Simulation summary

* Zr2Te (Cmcm), -3% biaxial strain in the (010) plane: r²SCAN+SOC density of states within about 0.2 eV of the Fermi level 0.565 states/eV per atom
* trigonal Mo2Ir3 (P3m1), under 12 GPa pressure: GGA-PBEsol density of states within about 0.2 eV of the Fermi level 0.778 states/eV per atom
* tetragonal Sr4Zn (I4/mmm), (100) biaxial strain, ε = +2.4%: BEEF-vdW volume 47.2 Å³/atom
* Mg3Y3RhAgCu (P-6): PET-MAD-S 1.6 (machine-learned potential) formation energy -0.42 eV/atom